rutile germanium oxide (P4₂/mnm, #136), oxygen-site vacancy, net spin 0 μB at charge +2 and 1 μB at charge +1 by HISS (remark: one charge is never the lowest (negative U)) => mass-weighted displacement ΔQ between the charge states (+2/+1) 2.41 amu^½ Å, largest displacement of an atom between the charge states (+2/+1) 0.26 Å
α-Al2O3 (R-3c), C on O's site next to a vacancy of O, net spin 0 μB at charge +2 and 1 μB at charge +1, in a metastable form at charge +2 by HISS => mass-weighted displacement ΔQ between the charge states (+2/+1) 4.34 amu^½ Å, largest displacement of an atom between the charge states (+2/+1) 0.73 Å
gallium(III) nitride, substitutional iron impurity at the gallium site adjacent to a substitutional indium impurity at the gallium site, net spin 4 μB at charge +1 and 5 μB at charge 0 by HISS => mass-weighted displacement ΔQ between the charge states (+1/0) 1.09 amu^½ Å, largest displacement of an atom between the charge states (+1/0) 0.07 Å
4H-carborundum, substitutional oxygen impurity at the carbon site adjacent to a substitutional scandium impurity at the silicon site, on the hexagonal site of C and the quasi-cubic site of Si, net spin 1 μB at charge 0 and 0 μB at charge -1 by DD-r2SCAN => mass-weighted displacement ΔQ between the charge states (0/-1) 1.53 amu^½ Å, largest displacement of an atom between the charge states (0/-1) 0.23 Å
beta-Ga2O3 (C2/m), P on O's site, on the O site with 4 Ga neighbours at a mean 2.01 Å, and after taking an electron on the O site with 3 Ga neighbours at a mean 1.87 Å, net spin 0 μB at charge +7 and 1 μB at charge +6 by HSE06 (remark: it has rearranged away from the named sites; the same atoms are lower as another defect; one charge is never the lowest (negative U); an unsure charge correction) => mass-weighted displacement ΔQ between the charge states (+7/+6) 13.48 amu^½ Å, largest displacement of an atom between the charge states (+7/+6) 1.77 Å
bixbyite indium sesquioxide, substitutional carbon impurity at the oxygen site adjacent to the hydrogen interstitial, net spin 0 μB at charge +3 and 1 μB at charge +2, in a metastable form at charge +3 by DD-r2SCAN (remark: it has rearranged away from the named sites; one charge is never the lowest (negative U)) => mass-weighted displacement ΔQ between the charge states (+3/+2) 3.95 amu^½ Å, largest displacement of an atom between the charge states (+3/+2) 0.37 Å
elemental silicon, substitutional indium atom adjacent to the chromium interstitial, net spin 4 μB at charge +1 and 5 μB at charge 0 by HSE06 => mass-weighted displacement ΔQ between the charge states (+1/0) 1.62 amu^½ Å, largest displacement of an atom between the charge states (+1/0) 0.10 Å